Formula; Space group; Theory; Heat of formation [eV atom⁻¹]
trigonal Cs3Ag2MgBr9; P-3m1, trigonal; r2SCAN+rVV10; -1.33
monoclinic Sr2YPuO6; P2_1/c, monoclinic; r2SCAN+U; -3.41